HSE06 on r²SCAN geometries predicts that a Ga atom (bonded to 5 O at 1.86 to 2.02 Å) in a-InGaZnO (In:Ga:Zn = 2:3:1) (defect-free, melt-quenched sample 6) (remark: such values missed their lab check; a learned potential made the glass) has a quadrupole coupling C_Q of ⁷¹Ga of -12.0 MHz. HSE06 on r²SCAN geometries gives a Ga atom (bonded to 5 O; to 4 O without the defect; 3.81 Å from the defect) at an O vacancy (charge 0; the missing O was bonded to 3 Ga; nearest metals Ga at 1.4 Å, Ga at 1.9 Å, Ga at 2.7 Å, Zn at 3.2 Å and Ga at 3.5 Å) in amorphous gallium-zinc oxide (2:1 Ga:Zn) (remark: such values missed their lab check; a learned potential made the glass) a quadrupole coupling C_Q of ⁷¹Ga of 8.7 MHz.